According to r2SCAN meta-GGA, Sc2NbB6 [P6/mmm] has an average DOS within approximately ±0.2 eV of the Fermi level of 0.169 states/eV per atom.

At the r2SCAN meta-GGA level, NaAlAsH [P63mc] (-2% uniaxial strain along [11-20]) shows a min. optical phonon freq. at Γ (imag. as negative) of 59.51 cm-1, a mean clamped-ion dielectric constant of 5.716 and a n∞ (orientational average) of 2.391.

According to MS0, tetragonal Mg3BN3 (magnesium boronitride) [#123] (biaxial ε∥ = -1.6%, (001) plane) has a strain-induced change in total energy of 5.830 meV atom⁻¹ and an average in-plane normal stress (+ tensile, − compressive) of -5.193 GPa.

At the HSE06 hybrid DFT level, tetragonal Pt4Sc2Mg2B [#139] shows an average DOS within approximately ±0.2 eV of the Fermi level of 0.337 states/eV per atom.

At the HSEsol level, monoclinic CaSrBaB2O6 [#8] shows a calculated bandgap of 5.56 eV.

At the vdW-DF-cx level, orthorhombic NbTaHf2Ge2 [#71] (under +4.5% shear between [001] and [010]) shows an average DOS within approximately ±0.2 eV of the Fermi level of 0.472 states/eV per atom, a strain-induced change in total energy of 8.592 meV atom⁻¹ and a stress in shear of 3.341 GPa.

At the r2SCAN meta-GGA level, Ba2LaSbO6 [Fm-3m] (on the lattice of Ba2YSbO6) (remark: without LO-TO splitting) shows a highest-frequency Γ mode without LO–TO splitting of 845 cm-1.

According to mBEEF, W2Nb2Si3Ge [Pm] has a calculated bandgap of 0.00 eV.

At the DFT (PBEsol) level, PbGeSe2 [P4/nmm] shows an average volume per atom of 25.1 Å³ per atom.

At the DFT-LDA level, In3Al2P3As2 [Imm2] shows a min. optical phonon freq. at Γ (imag. as negative) of 46.41 cm-1.

According to B3LYP, orthorhombic SnGeSi2O8 [#71] has an average volume per atom of 9.4 Å³ per atom.

At the DFT (PBEsol) level, trigonal VNiInBr6 [#149] (remark: not the ground state) shows an average DOS within approximately ±0.2 eV of the Fermi level of 0.715 states/eV per atom, a spin polarization near the Fermi level of 63.54 %, a shear modulus (VRH average) of 11.13 GPa, a VRH-averaged elastic modulus E of 27.52 GPa, a C11 of 50.15 GPa and a C12 of 19.10 GPa.